Simulation summary

Compound, Case, Theory, Remark, Potential energy V (zero for the slab at rest with the projectile far away) [eV]
"Cl/Si(100)-(2×1) (two Cl per dimer, one on each atom)", "one impact of a neutral 5 eV Cl atom, incident along the normal, aimed at a point 0.1 Å from the highest Si atom, on a line that passes 0.75 Å from Cl 1.9 Å above the top and 0.10 Å from Si at the top, slab at 0 K, at the moment of the greatest force on the projectile", r²SCAN+rVV10 on r²SCAN geometries, "not checked against measurements; one trajectory, not a mean", 2.18
bare (110) face of W, "one impact of a neutral 25 eV Cl atom, at normal incidence, aiming point 0.1 Å from the highest W atom, line of incidence 0.10 Å from surface W and 1.48 Å from W at a depth of 2.1 Å, substrate at 0 K, when the force on the projectile peaks", RPBE on r²SCAN geometries, "not checked against measurements; one trajectory, not a mean", 22.40
bare (111) face of Pt, "one impact of a neutral 14.3 eV Xe atom, target at 0 K, bombarded at 45° to the normal, line of incidence 1.53 and 1.54 Å from two Pt atoms in the top surface plane, when the incident particle experiences the largest force", r²SCAN+rVV10 on r²SCAN geometries, "not checked against measurements; one trajectory, not a mean", 4.23